intermetallic Ba3Ni2 (P-6m2, No. 187); DFT-r2SCAN; highest magnetic moment on any atom: 0.44 μB; magnetisation μ0M: 0.08 T; Fermi-level spin polarization magnitude: 21 %; lowest energy among non-FM spin configurations, referenced to FM: 15 meV per magnetic atom
barium vanadium oxide (BaVO3) (P63/mmc, No. 194); DFT-PBEsol (remark: the magnetic order is undecided); highest magnetic moment on any atom: 0.66 μB; magnetisation μ0M: 0.16 T; Fermi-level spin polarization magnitude: 61 %; lowest energy among non-FM spin configurations, referenced to FM: 0.0 meV per magnetic atom
hafnium vanadium telluride (HfVTe) (P4/nmm, No. 129); DFT-r2SCAN; highest magnetic moment on any atom: 2.02 μB; magnetisation μ0M: 0.00 T; Fermi-level spin polarization magnitude: 0.00 %
calcium ruthenium oxide (Ca2Ru2O7) (Ima2, No. 46); DFT-r2SCAN; highest magnetic moment on any atom: 1.49 μB; magnetisation μ0M: 0.00 T
Na2PbNiO4 (P4122); r2SCAN+U; highest magnetic moment on any atom: 1.70 μB; magnetisation μ0M: 0.00 T; lowest energy among non-FM spin configurations, referenced to FM: -2 meV per magnetic atom
bismuth manganese gallium oxide (BiMnGaO5) (Pbam, No. 55); r2SCAN+U; highest magnetic moment on any atom: 2.60 μB; magnetisation μ0M: 0.00 T; lowest energy among non-FM spin configurations, referenced to FM: -5 meV per magnetic atom
Ca2AgNi2V2O8(AsO4) (Ibca, No. 73); r2SCAN+U (remark: the magnetic order is undecided); highest magnetic moment on any atom: 1.71 μB; magnetisation μ0M: 0.00 T; lowest energy among non-FM spin configurations, referenced to FM: -1 meV per magnetic atom
intermetallic V2Mn5Co2Ga3 (I4mm, No. 107); DFT-r2SCAN; highest magnetic moment on any atom: 3.39 μB; magnetisation μ0M: 0.27 T; Fermi-level spin polarization magnitude: 6 %